Na2AgBr3 (Immm) was studied in r2SCAN+D4, where its hole mass (harmonic mean over directions) equals 1.332 m_e.
Sn3S2I2 (C2/m) was studied in GGA-PBEsol, where its hole mass (harmonic mean over directions) equals 0.224 m_e and its highest zone-centre vibration of the computed cell equals 229.9 cm⁻¹.
Within TASK, InGaSe2 (R3m) is found to have a hole mass (harmonic mean over directions) of 0.427 m_e.
CaZnAsF (P4/nmm) was studied in LDA (remark: doubtful), where its hole mass (harmonic mean over directions) equals 0.335 m_e.
CaAl2Te4 (Cccm) was studied in GGA-PBEsol, where its hole mass (harmonic mean over directions) equals 0.439 m_e, its shear modulus (Hill average) equals 16.76 GPa, its Young's modulus (Hill average) equals 42.35 GPa, its Poisson's ratio (Hill average) equals 0.263 and its longitudinal speed of sound in a polycrystal equals 3.327 km/s.
Na2HOCl (P21/m) was studied in GGA-PBEsol (remark: doubtful), where its hole mass (harmonic mean over directions) equals 2.045 m_e.
Within v2-sregTM, Na2TaBiO6 (R3) is found to have a hole mass (harmonic mean over directions) of 3.806 m_e.
Within AM05, CaAlNO (Pmc21) is found to have a hole mass (harmonic mean over directions) of 1.198 m_e.